{"compound": "HfNi2Si2", "space_group": "I4/mmm", "system": "ε = +2% along [001], all other strain components zero", "method": "PW91", "density of states within about 0.2 eV of the Fermi level [states/eV per atom]": 0.558}
{"compound": "Zr6Al2CO", "space_group": "C2/m", "method": "LDA", "density of states within about 0.2 eV of the Fermi level [states/eV per atom]": 0.641}
{"compound": "HfNb2N3", "space_group": "I4/mmm", "method": "PBEsol", "density of states within about 0.2 eV of the Fermi level [states/eV per atom]": 0.412}
{"compound": "AlCu", "space_group": "P-6m2", "system": "uniaxial strain ε = +2% along [1-100]", "method": "r2SCAN", "density of states within about 0.2 eV of the Fermi level [states/eV per atom]": 0.227, "mean Fermi velocity [10⁵ m/s]": 8.538, "energy relative to the unstrained cell [meV/atom]": 1.947, "uniaxial stress, positive in tension [GPa]": 2.390}
{"compound": "CaCuOTe", "space_group": "Pmmm", "method": "PBEsol", "density of states within about 0.2 eV of the Fermi level [states/eV per atom]": 0.437, "mean Fermi velocity [10⁵ m/s]": 3.961}
{"compound": "TaNb4N5", "space_group": "R-3m", "system": "at 12 GPa", "method": "PBE", "density of states within about 0.2 eV of the Fermi level [states/eV per atom]": 0.430}
{"compound": "HfTa2N3", "space_group": "P-3m1", "method": "PBE", "density of states within about 0.2 eV of the Fermi level [states/eV per atom]": 0.370}
{"compound": "fluorite-type PtGa2", "space_group": "Fm-3m", "system": "+1.6% biaxial strain in the (001) plane", "method": "PBE", "density of states within about 0.2 eV of the Fermi level [states/eV per atom]": 0.427, "mean Fermi velocity [10⁵ m/s]": 9.662, "energy relative to the unstrained cell [meV/atom]": 2.305, "mean in-plane stress, positive in tension [GPa]": 1.446}
{"compound": "BiSbS3", "space_group": "Immm", "system": "at 2 GPa", "method": "r2SCAN+D3(BJ)", "remark": "doubtful", "density of states within about 0.2 eV of the Fermi level [states/eV per atom]": 0.299}
{"compound": "TaHfC2", "space_group": "P4/mmm", "system": "at 5 GPa", "method": "WC", "density of states within about 0.2 eV of the Fermi level [states/eV per atom]": 0.265, "mean Fermi velocity [10⁵ m/s]": 8.039}
{"compound": "θ-dinickel silicide", "system": "external pressure of 6 GPa", "method": "PBEsol", "density of states within about 0.2 eV of the Fermi level [states/eV per atom]": 0.552}
{"compound": "LiZn", "space_group": "R-3m", "system": "external pressure of 1.5 GPa", "method": "PBE", "density of states within about 0.2 eV of the Fermi level [states/eV per atom]": 0.324, "mean Fermi velocity [10⁵ m/s]": 9.822}
{"compound": "beta′-AgZn", "space_group": "Pm-3m", "method": "r2SCAN", "density of states within about 0.2 eV of the Fermi level [states/eV per atom]": 0.235, "mean Fermi velocity [10⁵ m/s]": 15.22}
{"compound": "ditungsten nitride (W2N)", "space_group": "P-31m", "system": "biaxial ε_∥ = -1%, (0001) plane", "method": "PBE", "remark": "doubtful", "density of states within about 0.2 eV of the Fermi level [states/eV per atom]": 0.587}
{"compound": "MoMnP2", "space_group": "P-3m1", "method": "LDA", "density of states within about 0.2 eV of the Fermi level [states/eV per atom]": 0.468, "mean Fermi velocity [10⁵ m/s]": 4.042, "spin polarisation near the Fermi level [%]": -4.14, "largest spin moment on one atom [μB]": 1.686}
{"compound": "CuAl2-type Zr2Ni", "system": "+3% biaxial strain in (001), no Poisson relaxation", "method": "PBE", "density of states within about 0.2 eV of the Fermi level [states/eV per atom]": 1.231, "energy relative to the unstrained cell [meV/atom]": 27.31, "mean in-plane stress, positive in tension [GPa]": 7.440}
{"compound": "TiTaNbN3", "space_group": "Imm2", "system": "+2.4% biaxial strain in the (010) plane", "method": "rSCAN", "density of states within about 0.2 eV of the Fermi level [states/eV per atom]": 0.322}
{"compound": "TaWCN", "space_group": "Pmm2", "system": "uniaxial strain ε = +3% along [001]", "method": "WC", "density of states within about 0.2 eV of the Fermi level [states/eV per atom]": 0.099}
{"compound": "Cd3Ga5", "space_group": "Pmm2", "method": "PBE+D3(BJ)", "density of states within about 0.2 eV of the Fermi level [states/eV per atom]": 0.352}
{"compound": "Hf3Se2Te4", "space_group": "P3m1", "method": "r2SCAN+rVV10", "density of states within about 0.2 eV of the Fermi level [states/eV per atom]": 0.174}
{"compound": "Ni4SiGe3", "space_group": "I4mm", "method": "r2SCAN", "density of states within about 0.2 eV of the Fermi level [states/eV per atom]": 0.300}
{"compound": "LaIrSi3", "space_group": "I4mm", "method": "PBEsol", "density of states within about 0.2 eV of the Fermi level [states/eV per atom]": 0.323, "Drude plasma energy (mean over directions) [eV]": 3.954, "Drude plasma energy (in the basal plane) [eV]": 4.002, "Drude plasma energy (along c) [eV]": 3.858, "resistivity times mean free path, ρλ (mean over directions) [10⁻¹⁶ Ω m²]": 18.94, "resistivity times mean free path, ρλ (in the basal plane) [10⁻¹⁶ Ω m²]": 18.86}
{"compound": "CdSnSbBi", "space_group": "Pmm2", "system": "-1% biaxial strain in the (100) plane", "method": "rev-vdW-DF2", "density of states within about 0.2 eV of the Fermi level [states/eV per atom]": 0.464, "mean Fermi velocity [10⁵ m/s]": 6.895, "mean in-plane stress, positive in tension [GPa]": -0.429}
{"compound": "Na4MnN2S", "space_group": "P4/mmm", "system": "at 6 GPa", "method": "PBEsol", "density of states within about 0.2 eV of the Fermi level [states/eV per atom]": 0.210}
{"compound": "CoFe", "space_group": "Cmmm", "system": "at 8 GPa", "observed": "CoFe (Pm-3m) at ambient pressure: ordered moment 2.9 μB (for Fe, ordered alloy, neutron diffraction and magnetometer)", "method": "PBEsol", "density of states within about 0.2 eV of the Fermi level [states/eV per atom]": 0.948, "mean Fermi velocity [10⁵ m/s]": 3.534, "spin polarisation near the Fermi level [%]": -57.81, "largest spin moment on one atom [μB]": 2.456}
{"compound": "HfTiN2", "space_group": "P-6m2", "system": "biaxial ε_∥ = -1%, (10-10) plane", "method": "PBEsol", "density of states within about 0.2 eV of the Fermi level [states/eV per atom]": 0.638, "spin polarisation near the Fermi level [%]": 11.39, "largest spin moment on one atom [μB]": 0.368, "mean in-plane stress, positive in tension [GPa]": -6.422}
{"compound": "FeVO3", "space_group": "R3c", "system": "+3% biaxial strain in the (0001) plane, other dimensions held", "method": "PBEsol", "remark": "doubtful", "density of states within about 0.2 eV of the Fermi level [states/eV per atom]": 0.643, "spin polarisation near the Fermi level [%]": -100, "largest spin moment on one atom [μB]": 3.663, "energy relative to the unstrained cell [meV/atom]": 24.24, "mean in-plane stress, positive in tension [GPa]": 13.01}
{"compound": "PdRuGe", "space_group": "P63/mmc", "system": "with the lattice vectors of PdNiGe", "method": "PBEsol", "density of states within about 0.2 eV of the Fermi level [states/eV per atom]": 0.699}
{"compound": "GeCSi6", "space_group": "Cm", "method": "rSCAN", "density of states within about 0.2 eV of the Fermi level [states/eV per atom]": 0.071}
{"compound": "YNbCoAu", "space_group": "Amm2", "system": "uniaxial strain ε = +0.75% along [001]", "method": "LDA", "density of states within about 0.2 eV of the Fermi level [states/eV per atom]": 0.534, "mean Fermi velocity [10⁵ m/s]": 3.434}
{"compound": "La2FeAlO6", "space_group": "R-3", "system": "biaxial ε_∥ = -3%, (0001) plane", "method": "PBEsol", "remark": "doubtful", "density of states within about 0.2 eV of the Fermi level [states/eV per atom]": 0.444, "spin polarisation near the Fermi level [%]": -100, "largest spin moment on one atom [μB]": 0.869, "energy relative to the unstrained cell [meV/atom]": 23.09}
{"compound": "NbSiC2", "space_group": "P3m1", "method": "LDA", "density of states within about 0.2 eV of the Fermi level [states/eV per atom]": 0.269}